DFT results

compound & case & method & remark & result \\
\hline
In-Ga-Zn oxide (amorphous, 1:4:1 metal atomic ratio) & O atom (bonded to 3 Ga; 3.29 Å from the defect) at an O vacancy (charge 0; the missing O was bonded to 1 In, 1 Ga and 1 Zn; nearest metals Ga at 1.5 Å, In at 1.6 Å, Zn at 2.2 Å, Ga at 3.3 Å and Ga at 3.6 Å) & HSE06 on r2SCAN geometries & such values missed their lab check; a learned potential made the glass & electric quadrupole coupling constant C_Q of the O-17 nucleus 4.50 MHz \\
In-Ga-Zn oxide (amorphous, 4:1:1 metal atomic ratio) & O atom (bonded to 2 In, 1 Ga and 1 Zn at 1.83 to 2.62 Å), defect-free, quenched sample 7 & r2SCAN with semicore states & such values missed their lab check; a learned potential made the glass; the sign means little, as η is near 1 & electric quadrupole coupling constant C_Q of the O-17 nucleus -3.90 MHz \\
Ga-Zn-O in the amorphous phase (Ga:Zn at. ratio 2:1) & O atom (bonded to 1 Ga and 3 Zn at 1.88 to 2.03 Å), defect-free, quenched sample 4 & r2SCAN with semicore states & such values missed their lab check; a learned potential made the glass & electric quadrupole coupling constant C_Q of the O-17 nucleus 3.35 MHz \\
In-Ga-O in the amorphous phase (In:Ga at. ratio 1:5) & O atom (bonded to 1 In and 2 Ga; 2.90 Å from the defect) at an O vacancy (charge +2; the missing O was bonded to 3 Ga; nearest metals Ga at 1.7 Å, Ga at 2.1 Å, Ga at 2.2 Å, Ga at 2.5 Å and Ga at 3.3 Å) & LAK on r2SCAN geometries & such values missed their lab check; a learned potential made the glass & electric quadrupole coupling constant C_Q of the O-17 nucleus 5.08 MHz \\
In-Ga-Zn oxide (amorphous, 2:3:1 metal atomic ratio) & O atom (bonded to 1 In and 2 Ga; 2.81 Å from the defect) at an O vacancy holding two H (charge +2; as one H on metal and a hydroxyl; the missing O was bonded to 2 In and 1 Ga; nearest metals Ga at 1.8 Å, In at 2.1 Å, In at 2.5 Å, Ga at 2.9 Å and Zn at 3.1 Å) & LAK on r2SCAN geometries & such values missed their lab check; a learned potential made the glass & electric quadrupole coupling constant C_Q of the O-17 nucleus 5.33 MHz \\
amorphous In-Ga-Zn oxide (In:Ga:Zn = 3:1:2) & O atom (bonded to 2 In and 1 Ga; 3.22 Å from the defect) at an O vacancy holding one H (charge +1; as H on metal; the missing O was bonded to 1 In and 2 Zn; nearest metals Zn at 1.9 Å, Zn at 2.0 Å, In at 2.1 Å, In at 3.3 Å and Ga at 3.4 Å) & HSE06 on r2SCAN geometries & such values missed their lab check; a learned potential made the glass & electric quadrupole coupling constant C_Q of the O-17 nucleus 5.07 MHz \\
In-Ga-Zn oxide (amorphous, 1:1:4 metal atomic ratio) & O atom (bonded to 1 In, 1 Ga and 2 Zn; 2.93 Å from the defect) at an O vacancy holding one H (charge -1; as H on metal; the missing O was bonded to 1 In, 1 Ga and 2 Zn; nearest metals Ga at 1.9 Å, Zn at 2.1 Å, In at 2.4 Å, Zn at 2.6 Å and In at 3.3 Å) & r2SCAN meta-GGA & such values missed their lab check; a learned potential made the glass; it may ionize in a larger cell; metals trap two of the electrons, and in HSE06 such forms are almost never as stable as charge +1 & electric quadrupole coupling constant C_Q of the O-17 nucleus -2.51 MHz; asymmetry η_Q of the quadrupole coupling tensor 0.60 \\
In-Ga-O in the amorphous phase (In:Ga at. ratio 1:2) & O atom (bonded to 3 In and 1 Ga; 3.74 Å from the defect) at interstitial H (charge +1; as a hydroxyl; nearest metals Ga at 2.3 Å, In at 2.7 Å, Ga at 3.1 Å, In at 3.3 Å and Ga at 3.3 Å) & r2SCAN meta-GGA & such values missed their lab check; a learned potential made the glass & electric quadrupole coupling constant C_Q of the O-17 nucleus 1.95 MHz; asymmetry η_Q of the quadrupole coupling tensor 0.11 \\
In-Ga-O in the amorphous phase (In:Ga at. ratio 2:1) & O atom (bonded to 1 In and 2 Ga; 3.21 Å from the defect) at interstitial H (charge -1; as a hydroxyl; nearest metals In at 2.6 Å, In at 2.6 Å, In at 2.8 Å, In at 2.9 Å and In at 3.3 Å) & HSE06 on r2SCAN geometries & such values missed their lab check; a learned potential made the glass; metals trap two of the electrons, and in HSE06 such forms are almost never as stable as charge +1 & electric quadrupole coupling constant C_Q of the O-17 nucleus 5.08 MHz \\
In-Ga-Zn oxide (amorphous, 2:1:2 metal atomic ratio) & O atom (bonded to 2 In and 2 Ga at 1.98 to 2.33 Å), defect-free, quenched sample 6 & LAK on r2SCAN geometries & such values missed their lab check; a learned potential made the glass & electric quadrupole coupling constant C_Q of the O-17 nucleus 1.76 MHz \\
amorphous In-Ga-Zn oxide (In:Ga:Zn = 2:1:1) & O atom (bonded to 3 In and 1 Zn; to 3 In and 1 Ga without the defect; 2.69 Å from the defect) at an O vacancy holding one H (charge +1; as H on metal; the missing O was bonded to 1 In, 2 Ga and 1 Zn; nearest metals Ga at 1.8 Å, Zn at 1.8 Å, In at 2.2 Å, Ga at 2.9 Å and In at 3.7 Å) & LAK on r2SCAN geometries & such values missed their lab check; a learned potential made the glass & electric quadrupole coupling constant C_Q of the O-17 nucleus 2.67 MHz \\
amorphous In-Zn oxide (In:Zn = 1:2) & O atom (bonded to 1 In and 3 Zn at 2.02 to 2.14 Å), defect-free, quenched sample 3 & LAK on r2SCAN geometries & such values missed their lab check; a learned potential made the glass; the sign means little, as η is near 1 & electric quadrupole coupling constant C_Q of the O-17 nucleus 2.97 MHz \\
amorphous InGaZnO4 (cooled at 3 K/ps) & O atom (bonded to 1 In, 1 Ga and 1 Zn; 2.90 Å from the defect) at interstitial H (charge +1; as a hydroxyl; nearest metals Zn at 2.3 Å, Zn at 2.4 Å, Zn at 2.5 Å, Ga at 2.6 Å and In at 2.9 Å) & HSE06 on r2SCAN geometries & such values missed their lab check; a learned potential made the glass; includes a lasting rearrangement of the glass & electric quadrupole coupling constant C_Q of the O-17 nucleus 5.17 MHz \\
amorphous Ga-Zn oxide (Ga:Zn = 1:1) & O atom (bonded to 1 Ga and 2 Zn; 3.57 Å from the defect) at an O vacancy holding one H (charge +1; as H on metal; the missing O was bonded to 1 Ga and 3 Zn; nearest metals Zn at 1.9 Å, Zn at 1.9 Å, Ga at 2.0 Å, Zn at 2.4 Å and Zn at 3.7 Å) & r2SCAN meta-GGA & such values missed their lab check; a learned potential made the glass & electric quadrupole coupling constant C_Q of the O-17 nucleus 5.87 MHz; asymmetry η_Q of the quadrupole coupling tensor 0.48 \\
Ga-Zn-O in the amorphous phase (Ga:Zn at. ratio 1:5) & O atom (bonded to 1 Ga and 3 Zn at 1.88 to 2.16 Å), defect-free, quenched sample 5 & r2SCAN with semicore states & such values missed their lab check; a learned potential made the glass & electric quadrupole coupling constant C_Q of the O-17 nucleus 4.03 MHz \\
In-Zn-O in the amorphous phase (In:Zn at. ratio 2:1) & O atom (bonded to 3 In and 1 Zn; 3.70 Å from the defect) at interstitial H (charge +1; as a hydroxyl; nearest metals Zn at 2.4 Å, Zn at 2.5 Å, Zn at 2.5 Å, In at 2.8 Å and Zn at 2.9 Å) & LAK on r2SCAN geometries & such values missed their lab check; a learned potential made the glass; the sign means little, as η is near 1 & electric quadrupole coupling constant C_Q of the O-17 nucleus 2.88 MHz \\